Calculated properties

Task: estimate the r2SCAN result for a dilute Ag solute in hexagonal V2N.
Answer: heat of solution of silver on the vanadium sublattice 3.76 eV, solution energy of Ag on the V site at saturation 3.76 eV, relaxation volume of Ag on the V site 6.0 Å3 and binding energy E_bind of the Ag–vacancy pair (Ag on the V sublattice) 1.76 eV